Ca3La3Pt4 (Amm2) | r²SCAN | formation energy -0.99 eV/atom
URuB4 (Cmmm) | r²SCAN | formation energy -0.58 eV/atom
CsAgPaTe4 (P2_1/m) | r2SCAN+rVV10 | formation energy -0.83 eV/atom
Ag2GaGeSe4 (I-4) | r2SCAN+rVV10 | formation energy -0.28 eV/atom
CdZn2AsI3 (Pm) | r2SCAN+rVV10 | formation energy -0.51 eV/atom
Zr3Ni5 (P4/mmm) | r²SCAN | formation energy -0.35 eV/atom
BaMg2PtGa (I4mm) | r²SCAN | formation energy -0.57 eV/atom
Mn6RuIr (P4/m) | r²SCAN | formation energy -0.25 eV/atom